DFT results

PBEsol ΔSCF on r2SCAN+rVV10 geometries gives a surface Ge atom (bonded to H and 3 Ge; level with the surface's top heavy atom; one of 12 alike) of H-terminated Ge(110) (one H per top-layer Ge atom) (remark: a 3p hole stands in for the 3d one) a Ge 3d5/2 ionization potential (IP, relative to vacuum, aligned to one experimental line) of 33.92 eV and a Ge 3d5/2 binding energy shift relative to the substrate peak of 0.20 eV.